Ti₂NbMo₃ (Amm2) by PET-OMat-S (machine-learned potential) => volume per atom 16 Å^3/atom
cubic cadmium peroxide by MACE-MPA-0 (machine-learned potential) => volume per atom 13 Å^3/atom